Simulation summary

## AgSb (space group P21/m)
PBEsol results
electron-phonon coupling constant λ: 1.011
electrons' mean free path at 300 K: 5.455 nm

## orthorhombic CaPd2 intermetallic (space group Imma)
PBEsol results
lowest optical phonon at the zone centre (negative if imaginary): 52.19 cm⁻¹